baddeleyite-type HfO2, complex formed by substitutional yttrium on the hafnium site and substitutional niobium on the hafnium site / HSE06 / complex binding energy (E_F = E_v + E_g/2, positive means attraction) 0.34 eV / complex binding energy (n-type limit, E_F = E_c, positive means attraction) -0.17 eV / complex binding energy (neutral defects, positive means attraction) 3.63 eV
rutile TiO2 (P42/mnm), vacancy of O next to a vacancy of O / HSE06 (remark: sensitive to the host's soft mode) / complex binding energy ((Va(O)–Va(O))^{×} from Va(O)^{×} + Va(O)^{×}, positive means attraction) -0.08 eV
Si, complex formed by a substitutional tin impurity and a substitutional tin impurity / r2SCAN / complex binding energy ((Sn(Si)–Sn(Si))^{×} from Sn(Si)^{×} + Sn(Si)^{×}, positive means attraction) -0.09 eV
β-Ga2O3 (C2/m), complex formed by substitutional lithium on the gallium site and substitutional carbon on the oxygen site / HSE06 (remark: C_O–Li_Ga(+4) has rearranged away from the named sites) / complex binding energy ((C(O)–Li(Ga))^{••••} from C(O)^{••••} + Li(Ga)^{×}, positive means attraction) 7.10 eV